Computed values

β-silicon carbide, Fe at the Si position, 1 × 10²⁰ cm⁻³ defects in the +1 charge state, 1 unpaired electron each, excluding scattering by free carriers / r²SCAN + T-matrix and Boltzmann transport (remark: this method missed its lab check on dopants that give free carriers; the defect's scattering is probably a little low; leaves out scattering by the defect's spin or reorientation; may not be converged in the phonon mesh) / lattice thermal conductivity (LTC) at T = 200 K 424 W/(m K) / lattice thermal conductivity (LTC) at T = 400 K 206 W/(m K) / lattice thermal conductivity (LTC) at T = 600 K 141 W/(m K)
MgO (space group Fm-3m), P on O's site, neutral, 1 unpaired electron, 1e20 defects/cm³ / r²SCAN + T-matrix and Boltzmann transport (remark: this method missed its lab check; leaves out scattering by the defect's spin or reorientation; the change in the bonds probably reaches beyond the atoms calculated) / lattice thermal conductivity (LTC) at T = 200 K 45.8 W/(m K) / lattice thermal conductivity (LTC) at T = 400 K 26.7 W/(m K) / lattice thermal conductivity (LTC) at T = 600 K 18.6 W/(m K)
cubic aluminum phosphide, As at the Al position, q = +2, n_def = 1 × 10²⁰ cm⁻³, no scattering by free carriers / PBEsol (partly with r²SCAN force constants) + T-matrix and Boltzmann transport (remark: the same calculation in r2SCAN missed its lab check on dopants that give free carriers; the defect's scattering is probably a little low) / lattice thermal conductivity (LTC) at T = 200 K 73.8 W/(m K) / lattice thermal conductivity (LTC) at T = 400 K 38.5 W/(m K) / lattice thermal conductivity (LTC) at T = 600 K 26.2 W/(m K)
diamond cubic silicon, Y on a lattice site, 1×10²⁰ cm⁻³ defects in the +1 charge state, Y displaced from the lattice site on relaxation, without phonon–carrier scattering / r²SCAN + T-matrix and Boltzmann transport (remark: this method missed its lab check on dopants that give free carriers; rough, as its electronic state depends on the k-points; sensitive to a small gap between the defect's levels) / lattice thermal conductivity (LTC) at T = 200 K 74.5 W/(m K) / lattice thermal conductivity (LTC) at T = 400 K 43.9 W/(m K) / lattice thermal conductivity (LTC) at T = 600 K 32.7 W/(m K)
zinc-blende Ge0.5Si0.5, Bi at the Ge position, ordered model, q = +1, n_def = 1×10²⁰ cm⁻³, without phonon-carrier scattering / HSE06 (partly with r²SCAN force constants) + T-matrix and Boltzmann transport (remark: the same calculation in r2SCAN missed its lab check on dopants that give free carriers; the real, disordered material conducts heat much less well) / lattice thermal conductivity (LTC) at T = 200 K 60.2 W/(m K) / lattice thermal conductivity (LTC) at T = 400 K 37.1 W/(m K) / lattice thermal conductivity (LTC) at T = 600 K 28.4 W/(m K)
wurtzite ZnO (space group P63mc), Cd on Zn's site, neutral, 1e20 defects/cm³, averaged over directions / r²SCAN + T-matrix and Boltzmann transport (remark: this method missed its lab check) / lattice thermal conductivity (LTC) at T = 200 K 50.7 W/(m K) / lattice thermal conductivity (LTC) at T = 400 K 25.2 W/(m K) / lattice thermal conductivity (LTC) at T = 600 K 16.3 W/(m K)
diamond (carbon), Ga on a lattice site, q = -1, n_def = 1 × 10²⁰ cm⁻³, no scattering by free carriers / HSE06 (partly with r²SCAN force constants) + T-matrix and Boltzmann transport (remark: the same calculation in r2SCAN missed its lab check on dopants that give free carriers) / lattice thermal conductivity (LTC) at T = 200 K 1030 W/(m K) / lattice thermal conductivity (LTC) at T = 400 K 547 W/(m K) / lattice thermal conductivity (LTC) at T = 600 K 473 W/(m K)
ZnInGaO4 (space group R3m), vacancy on O's site, ordered model, (1 Ga + 3 In)-coordinated O site, charge +2, no free-carrier scattering, 1e20 defects/cm³, averaged over directions / PBEsol (partly with r²SCAN force constants) + T-matrix and Boltzmann transport (remark: the same calculation in r2SCAN missed its lab check on dopants that give free carriers; the defect's scattering is probably a little low; the real, disordered material conducts heat much less well; a lower structure may have been missed; this charge state may not be the stable one) / lattice thermal conductivity (LTC) at T = 200 K 31.5 W/(m K) / lattice thermal conductivity (LTC) at T = 400 K 14.2 W/(m K) / lattice thermal conductivity (LTC) at T = 600 K 9.15 W/(m K)